With HSE06, we obtain for Cd3 Cl1 I2 P1 (No. 6) an average volume per atom of 35.6 Å³ per atom. Calculations on MgPdCuGa (F-43m) with revTPSS yield an average volume per atom of 14.3 Å³ per atom. With PET-OMat-S (machine-learned potential), we obtain for Ag1 Pt1 Y2 (No. 123) an average volume per atom of 22.8 Å³ per atom. Calculations on Ag1 Ca10 Cu1 (No. 139) (+2.4% biaxial strain in the (110) plane) with r²SCAN yield an average volume per atom of 37.5 Å³ per atom.